First-principles data

Cs2CuF6 [Fm-3m], neutral N interstitial, 36-atom cell
functional: DFT (PBEsol)
remark: doubtful
mean density of states in a window of roughly ±0.4 eV centred on EF: 0.415 states/eV per atom

MoC [P63/mmc], (10-10) surface, 10.1 Å film
functional: DFT (PBE)
workfunction: 4.44 eV
measured: MoC (phase not stated): work function = 3.8 eV

Sn2TeS2Se [Cm]
functional: RPBE+D3+SOC
remark: doubtful: it includes the strain energy of another functional's geometry
mixing energy relative to Sn2S3Se and Sn2Te3Se in the Cm structure: 26.50 meV atom⁻¹

1T-TiSe2
functional: DFT (PBEsol)
remark: doubtful: it includes the strain energy of another functional's geometry
ΔEf: -1.14 eV atom⁻¹

Ba2ZrSnO6 [P4/mmm], neutral oxygen monovacancy (V_O) (next to 2 Zr), 30-atom cell, from the pure elements
functional: PBE+rVV10L
remark: doubtful: it includes the strain energy of another functional's geometry
formation energy: 6.57 eV

Zr2Fe [I4/mcm], (101) surface, 6.3 Å film
functional: r2SCAN meta-GGA
workfunction: 3.81 eV

CdZnNBr [R3m], (11-20)-oriented surface, 3.5 Å film
functional: DFT (PBE)
ionization energy: 4.53 eV

Ti2N2ClBr [R3m], isolated sheet, 1 layer
functional: DFT-LDA
cleavage energy Ecl: 0.22 J m⁻²

BaSrCoNiO5 [Pmmm]
functional: DFT (PBEsol)
magnetic moment: 0.48 μ_B/atom

Pd2Ni5 [C2/m]
functional: DFT (PBEsol)
lattice constant a: 8.071 Å
b-axis lattice constant: 3.577 Å
lattice parameter c: 5.722 Å
mass density: 10.28 g cm⁻³
mean nearest-neighbor separation: 2.518 Å
conventional unit-cell parameter β: 98.17 degrees

Sc2Ga3AlN6 [Cm]
functional: DFT (PBEsol)
conduction-band effective mass: 0.24 m_0

In2Al5GaAs8 [Imm2]
functional: SCAN
remark: doubtful: it includes the strain energy of another functional's geometry
mixing energy relative to InGa3As4 and InAl3As4 in the Amm2 structure: 0.893 meV atom⁻¹

CdI2-type FeBr2 [P-3m1], sheet, 1 layer
functional: r2SCAN meta-GGA
calculated energy gap: 0.00 eV

NbP [I41md]
functional: DFT (PBEsol)
volume: 15.6 Å3/atom

HfCoNiSi2 [I-4m2], (100) surface, 7.4 Å film
functional: DFT (PBE)
specific surface energy: 2.45 J m⁻²

NiCu6 [C2/m], (100) surface, 8.4 Å film
functional: PET-OMat-S (machine-learned potential)
specific surface energy: 1.66 J m⁻²